{"compound": "Li₂TeIBr₅", "space_group": "Cm", "system": "uniaxial ε_[100] = +2%, ε_⊥ = 0", "method": "r2SCAN+D3(BJ)", "energy relative to the unstrained structure [meV atom⁻¹]": 1.358, "σ_uniaxial (tensile > 0) [GPa]": 0.727}
{"compound": "zinc telluride (ZnTe)", "space_group": "F4̄3m", "system": "applied [110]–[001] shear of +1.5%", "method": "vdW-DF3-opt2", "energy relative to the unstrained structure [meV atom⁻¹]": 0.637, "shear component of the stress tensor [GPa]": 0.462}
{"compound": "NaLiZrSe₃", "space_group": "C2/m", "system": "biaxial ε_∥ = -1.6%, (001) plane", "method": "DFT (r2SCAN)", "energy relative to the unstrained structure [meV atom⁻¹]": 3.600, "⟨σ_∥⟩ (tension positive) [GPa]": -1.643}
{"compound": "copper(I) tetracyanoborate (CuBC₄N₄)", "space_group": "P4̄3m", "system": "biaxial ε_∥ = -1.2%, (111) plane", "method": "PET-OMAD-S (machine-learned potential)", "energy relative to the unstrained structure [meV atom⁻¹]": 0.734, "⟨σ_∥⟩ (tension positive) [GPa]": -0.699}
{"compound": "Al₂TeSe₄", "space_group": "I4/m", "system": "+2% (001) biaxial strain, out-of-plane dimension fixed", "method": "DFT-PBEsol", "energy relative to the unstrained structure [meV atom⁻¹]": 2.336, "⟨σ_∥⟩ (tension positive) [GPa]": 0.766}
{"compound": "rock-salt barium oxide", "system": "biaxial ε_∥ = +2.4%, (001) plane", "method": "DFT (r2SCAN)", "energy relative to the unstrained structure [meV atom⁻¹]": 10.01, "⟨σ_∥⟩ (tension positive) [GPa]": 2.946}
{"compound": "ordered Cd₀.₅Zn₀.₅Se₀.₅Te₀.₅", "space_group": "R3m", "system": "biaxial ε_∥ = +0.8%, (101̄0) plane", "method": "Stillinger-Weber (force field)", "energy relative to the unstrained structure [meV atom⁻¹]": 1.098, "⟨σ_∥⟩ (tension positive) [GPa]": 0.785}
{"compound": "α-quartz GeO2", "space_group": "P3121", "system": "+1.6% uniaxial strain along [1-100], other dimensions held", "method": "DFT-PBEsol", "energy relative to the unstrained structure [meV atom⁻¹]": 0.599, "σ_uniaxial (tensile > 0) [GPa]": 0.875}
{"compound": "CsKSb2SSe3", "space_group": "P1", "system": "-0.75% biaxial strain in the (001) plane", "method": "DFT (r2SCAN)", "energy relative to the unstrained structure [meV atom⁻¹]": 0.257, "⟨σ_∥⟩ (tension positive) [GPa]": -0.150}
{"compound": "SnGe3Si6", "space_group": "R3m", "system": "-1.2% biaxial strain in the (0001) plane", "method": "GFN1-xTB (tight binding)", "energy relative to the unstrained structure [meV atom⁻¹]": 3.044, "⟨σ_∥⟩ (tension positive) [GPa]": -1.705}
{"compound": "CdPb₂S₃", "space_group": "Immm", "system": "biaxial ε_∥ = -1.6%, (001) plane", "method": "DFT (r2SCAN)", "energy relative to the unstrained structure [meV atom⁻¹]": 4.443, "⟨σ_∥⟩ (tension positive) [GPa]": -1.855}
{"compound": "LiNbO3-type zinc metastannate", "system": "biaxial ε_∥ = +3%, (112̄0) plane", "method": "r2SCAN+D3(BJ)-ATM", "energy relative to the unstrained structure [meV atom⁻¹]": 18.37, "⟨σ_∥⟩ (tension positive) [GPa]": 8.423}
{"compound": "Cd4ZnS4Se", "space_group": "R3m", "system": "+1.2% biaxial strain in the (0001) plane", "method": "DFT (r2SCAN)", "energy relative to the unstrained structure [meV atom⁻¹]": 2.283, "⟨σ_∥⟩ (tension positive) [GPa]": 1.214}
{"compound": "NaCaLaBr6", "space_group": "P3", "system": "-2.25% biaxial strain in the (11-20) plane", "method": "r2SCAN+SOC", "energy relative to the unstrained structure [meV atom⁻¹]": 4.562, "⟨σ_∥⟩ (tension positive) [GPa]": -1.133}
{"compound": "ordered In₀.₂Ga₀.₂Al₀.₆P", "space_group": "Imm2", "system": "biaxial ε_∥ = +1%, (001) plane", "method": "r2SCAN+D3(BJ)-ATM", "energy relative to the unstrained structure [meV atom⁻¹]": 1.710, "⟨σ_∥⟩ (tension positive) [GPa]": 1.275}
{"compound": "Al2BP3", "space_group": "Imm2", "system": "+2.25% biaxial strain in the (001) plane", "method": "MACE-MPA-0 (machine-learned potential)", "energy relative to the unstrained structure [meV atom⁻¹]": 6.364, "⟨σ_∥⟩ (tension positive) [GPa]": 2.539}
{"compound": "ordered Ge₀.₁₂₅Si₀.₈₇₅", "space_group": "I4̄2m", "system": "biaxial ε_∥ = +1%, (001) plane", "method": "DFT-PBEsol", "energy relative to the unstrained structure [meV atom⁻¹]": 2.045, "⟨σ_∥⟩ (tension positive) [GPa]": 1.595}
{"compound": "tantalum phosphide (TaP)", "space_group": "I4₁md", "system": "uniaxial ε_[001] = -3.6%, ε_⊥ = 0", "method": "DFT-PBEsol", "energy relative to the unstrained structure [meV atom⁻¹]": 20.77, "σ_uniaxial (tensile > 0) [GPa]": -12.38}
{"compound": "RhSn₂", "space_group": "I4/mcm", "system": "biaxial ε_∥ = +2%, (001) plane", "method": "DFT-PBEsol", "remark": "doubtful", "energy relative to the unstrained structure [meV atom⁻¹]": 11.17}
{"compound": "OsRuFe₂P₈", "space_group": "C2/m", "system": "uniaxially strained by +1% along [001]", "method": "DFT (r2SCAN)", "energy relative to the unstrained structure [meV atom⁻¹]": 2.012, "σ_uniaxial (tensile > 0) [GPa]": 4.623}
{"compound": "Rb₂TlI₃", "space_group": "Immm", "system": "biaxial ε_∥ = +0.75%, (001) plane", "method": "DFT (LDA)", "energy relative to the unstrained structure [meV atom⁻¹]": 0.419, "⟨σ_∥⟩ (tension positive) [GPa]": 0.202}
{"compound": "2H-tungsten diselenide", "space_group": "P6₃/mmc", "system": "uniaxially strained by +1% along [112̄0]", "method": "r2SCAN+D3(BJ)", "energy relative to the unstrained structure [meV atom⁻¹]": 1.158, "σ_uniaxial (tensile > 0) [GPa]": 1.850}
{"compound": "MgAg₂Al₂", "space_group": "C2/m", "system": "biaxial ε_∥ = +3.6%, (001) plane", "method": "DFT (LDA)", "remark": "doubtful", "energy relative to the unstrained structure [meV atom⁻¹]": 14.16}
{"compound": "ordered Na₀.₅Li₀.₅AuPbTe₂", "space_group": "P2", "system": "uniaxially strained by -1% along [100]", "method": "DFT-PBEsol", "energy relative to the unstrained structure [meV atom⁻¹]": 0.235, "σ_uniaxial (tensile > 0) [GPa]": -0.255}
{"compound": "SnSi7", "space_group": "R3m", "system": "-3% biaxial strain in the (0001) plane, other dimensions held", "method": "DFT (r2SCAN)", "energy relative to the unstrained structure [meV atom⁻¹]": 26.98, "⟨σ_∥⟩ (tension positive) [GPa]": -6.910}
{"compound": "ordered Mg₀.₅Zn₀.₅O", "space_group": "Pmn2₁", "system": "biaxial ε_∥ = -0.8%, (001) plane", "method": "DFT (LDA)", "energy relative to the unstrained structure [meV atom⁻¹]": 0.666, "⟨σ_∥⟩ (tension positive) [GPa]": -1.027}
{"compound": "Ca4Bi2O", "space_group": "I4/mmm", "system": "+3% shear strain between [100] and [001]", "method": "DFT (LDA)", "energy relative to the unstrained structure [meV atom⁻¹]": 1.774, "shear component of the stress tensor [GPa]": 0.762}
{"compound": "TaIrGe", "space_group": "F-43m", "system": "+0.8% biaxial strain in the (110) plane", "method": "DFT-PBEsol", "energy relative to the unstrained structure [meV atom⁻¹]": 2.148, "⟨σ_∥⟩ (tension positive) [GPa]": 2.681}
{"compound": "antifluorite lithium telluride", "system": "-1.5% (001) biaxial strain, out-of-plane dimension fixed", "method": "r2SCAN+D3(BJ)", "energy relative to the unstrained structure [meV atom⁻¹]": 2.205, "⟨σ_∥⟩ (tension positive) [GPa]": -1.091}
{"compound": "Cs₃PS₃", "space_group": "R3m", "system": "uniaxially strained by -1.5% along [11̄00]", "method": "DFT (r2SCAN)", "energy relative to the unstrained structure [meV atom⁻¹]": 0.380, "σ_uniaxial (tensile > 0) [GPa]": -0.239}
{"compound": "TlTeS", "space_group": "P1", "system": "biaxial ε_∥ = +2.25%, (001) plane", "method": "DFT (r2SCAN)", "energy relative to the unstrained structure [meV atom⁻¹]": 2.041, "⟨σ_∥⟩ (tension positive) [GPa]": 0.442}
{"compound": "spinel silicon nitride", "system": "applied [001]–[110] shear of +1.8%", "method": "DFT (LDA)", "energy relative to the unstrained structure [meV atom⁻¹]": 2.842, "shear component of the stress tensor [GPa]": 6.154}